Calculations on AlInSc2O6 (space group Cm) with MACE-MPA-0 (machine-learned potential) (remark: doubtful: the cell and its end members may not have kept one structure) yield an energy of mixing from InScO3 and AlScO3 in the C2/m structure of 81.84 meV/atom.